Formula  Space group  Case  Method  Remark  Result
BeCdSn2As4  I-4  -  r2SCAN+rVV10 and r2SCAN  signs depend on the cell's orientation  piezoelectric coefficient e14 0.01 C m⁻²; piezoelectric coefficient e15 0.02 C m⁻²; piezoelectric coefficient e31 0.03 C m⁻²; piezoelectric coefficient e36 0.05 C m⁻²
tetragonal Ruddlesden-Popper Sr3Hf2O7  I4/mmm  electrons  r2SCAN + spin-orbit coupling  -  maximum PF/τ at room temperature 5.5 ×10¹⁰ W/(m K² s); maximum PF/τ at 600 K 12 ×10¹⁰ W/(m K² s); maximum PF/τ at 900 K 25 ×10¹⁰ W/(m K² s)
Ba2YO3Cl  P4/nmm  -  r2SCAN  -  E_hull 0.0 meV/atom; cohesive energy per atom 5.83 eV per atom; volumetric mass density 5.17 g/cm3
Ba5Au2O8  I4/mmm  at 600 K  r2SCAN  -  frequency at which the normalised accumulated lattice thermal conductivity reaches 50% 53 cm^-1; frequency at which the normalised accumulated lattice thermal conductivity reaches 90% 355 cm^-1
BaSr2GaO4F  I4/mcm  hole-type charge carriers  HSE06 + spin-orbit coupling  -  600 K Seebeck coefficient when doped to 1e+18 carriers per cubic centimeter 782 uV/K; 600 K Seebeck coefficient when doped to 1e+19 carriers per cubic centimeter 584 uV/K; 600 K Seebeck coefficient when doped to 1e+20 carriers per cubic centimeter 386 uV/K; 600 K Seebeck coefficient when doped to 1e+21 carriers per cubic centimeter 191 uV/K
PdGeO4  C2/m  -  r2SCAN+rVV10  -  mass-specific isochoric heat capacity at 298 K 0.425 J/g·K
SrAl2O4  P21  -  r2SCAN  -  mean onsite force constant of the strontium atoms 105 N/m; mean onsite force constant of the aluminum atoms 475 N/m; mean onsite force constant of the oxygen atoms 272 N/m
SnTeO4  Pnc2  -  r2SCAN  -  average high-frequency dielectric constant ε∞ 5.22
RbGd2CuS4  Cmcm  -  r2SCAN  -  mean onsite force constant of the rubidium atoms 41 N/m; mean onsite force constant of the gadolinium atoms 127 N/m; mean onsite force constant of the copper atoms 61 N/m; mean onsite force constant of the sulfur atoms 107 N/m
HgCd4O5  C2/m  conduction electrons  r2SCAN + spin-orbit coupling  The undoped crystal's own electrons and holes change the coefficient by 10 μV/K or more up to 10²⁰ per cm³ at 300 K, up to 10²⁰ at 600 K and up to 10²⁰ at 900 K, and the second set's often at heavier doping and lower temperature too. Those values, of which some even have their sign reversed, hang on the overlap, and on giving electrons and holes the same relaxation time. r2SCAN can close a real gap  600 K Seebeck coefficient when doped to 1e+18 carriers per cubic centimeter 30 uV/K; 600 K Seebeck coefficient when doped to 1e+19 carriers per cubic centimeter 27 uV/K; 600 K Seebeck coefficient when doped to 1e+20 carriers per cubic centimeter 1 uV/K
Cd3TeS2  Fdd2  -  r2SCAN+rVV10  -  mean onsite force constant of the cadmium atoms 89 N/m; mean onsite force constant of the tellurium atoms 116 N/m; mean onsite force constant of the sulfur atoms 120 N/m
LiSrB3S6  Cc  conduction electrons  r2SCAN + spin-orbit coupling  -  maximum PF/τ at room temperature 7.3 ×10¹⁰ W/(m K² s); maximum PF/τ at 600 K 6.5 ×10¹⁰ W/(m K² s); maximum PF/τ at 900 K 6.2 ×10¹⁰ W/(m K² s)